Formula  Case  Method  Remark  Activation barrier (from the adsorbed state) [eV]  Transition-state energy (relative to the separated reactants) [eV]  Reverse barrier (from the adsorbed products) [eV]
α-cristobalite SiO2(101) with 4.9 OCH3 per nm²  etch step (*O)3Si(OCH3) + HF(g) + HF(g) → (*O)2SiF(OCH3) + *OH + HF(g) (HF breaking the Si-O back bond, with a second HF as the proton's relay), 1.63 nm² cell  RPBE//r2SCAN+rVV10  r2SCAN+rVV10 missed its lab check on barriers  1.43  0.95  -0.12